Simulation summary

## Co (001) surface in Fd-3m, 6.0 Å film
DFT-PBEsol results
N(E) within ~0.2 eV of EF: 1.373 states/eV per atom
spin polarisation in the vicinity of the Fermi level: -71.37 %
maximum local spin moment: 1.863 μB

## MoN (110) surface in I4/mmm, 8.0 Å film
DFT-PBE results
N(E) within ~0.2 eV of EF: 0.505 states/eV per atom

## IrCoAl2 (110) surface in Fm-3m, 6.2 Å film
RPBE results
N(E) within ~0.2 eV of EF: 0.726 states/eV per atom

## TiSi2, (100) film, about 7 Å thick
DFT-PBEsol results
N(E) within ~0.2 eV of EF: 0.636 states/eV per atom

## NbRu2Al in P4/mmm, (110) surface, 6.5 Å film
DFT-PBEsol results
N(E) within ~0.2 eV of EF: 0.748 states/eV per atom

## TiSnSe2Te2 in Pm, 2D form, 2 layers
r2SCAN+D3(BJ) results
N(E) within ~0.2 eV of EF: 0.196 states/eV per atom

## WGeSi in I4mm, (100) surface, 6.5 Å film
DFT-PBEsol results
N(E) within ~0.2 eV of EF: 0.735 states/eV per atom

## Ta3Cu (111) surface in Pm-3m, 4.6 Å film
DFT-PBEsol results
N(E) within ~0.2 eV of EF: 1.361 states/eV per atom

## RuCuAl4 in I422
DFT-PBEsol results
N(E) within ~0.2 eV of EF: 0.511 states/eV per atom

## CdI2-type PdTe2 (10-10) surface, 10.6 Å film
DFT (LDA) results
remark: doubtful
N(E) within ~0.2 eV of EF: 0.324 states/eV per atom

## BaMgSi in P4/nmm, (100) surface, 9.2 Å film
WC results
N(E) within ~0.2 eV of EF: 0.250 states/eV per atom

## BaSi, (100) surface slab, about 8 Å thick
DFT-PBE results
N(E) within ~0.2 eV of EF: 0.869 states/eV per atom

## Pb3CSe in P3m1, 2D form, 2 layers
DFT-PBE results
N(E) within ~0.2 eV of EF: 0.412 states/eV per atom

## TiCu, (001) surface slab, about 12 Å thick
DFT-PBEsol results
N(E) within ~0.2 eV of EF: 1.166 states/eV per atom

## FePt2Ni4 in R-3m, (11-20) surface, 6.6 Å film
DFT-PBE results
N(E) within ~0.2 eV of EF: 1.454 states/eV per atom
spin polarisation in the vicinity of the Fermi level: -74.79 %
maximum local spin moment: 3.111 μB

## TiGeSi in Fdd2
optB86b-vdW results
N(E) within ~0.2 eV of EF: 0.363 states/eV per atom

## NbCrC (100) surface in P4/nmm, 7.7 Å film
DFT-PBEsol results
N(E) within ~0.2 eV of EF: 0.802 states/eV per atom

## WAl12 in Im-3, (001) surface, 7.5 Å film
DFT-PBE results
N(E) within ~0.2 eV of EF: 0.394 states/eV per atom

## TiWSi4 in F222
DFT (LDA) results
N(E) within ~0.2 eV of EF: 0.329 states/eV per atom

## CoNi3B2 in Fmm2
DFT-PBEsol results
N(E) within ~0.2 eV of EF: 0.730 states/eV per atom
spin polarisation in the vicinity of the Fermi level: -15.83 %
maximum local spin moment: 0.671 μB

## MoRu3 (0001) surface in P63/mmc, 12.9 Å film
DFT-PBE results
N(E) within ~0.2 eV of EF: 0.986 states/eV per atom

## α-Ti (0001) surface in P63/mmc, 20.9 Å film
DFT-PBEsol results
N(E) within ~0.2 eV of EF: 1.324 states/eV per atom

## CoNiAl in P3m1
DFT-PBEsol results
N(E) within ~0.2 eV of EF: 1.068 states/eV per atom
mean Fermi velocity ⟨vF⟩: 2.116 10⁵ m/s
spin polarisation in the vicinity of the Fermi level: -35.93 %
maximum local spin moment: 1.087 μB

## CoNiAl2, (110) film, about 10 Å thick, with In for the outermost Al
PW91 results
N(E) within ~0.2 eV of EF: 0.520 states/eV per atom